Calculated properties

We ran r2SCAN meta-GGA on Ca6In2O in Fm-3m and found that its mass that the first step takes up as Mg is 11.7 %. When La3Mg7Ga4 in C2/m is calculated with r2SCAN meta-GGA, the mass that the first step takes up as Mg is 15.4 %.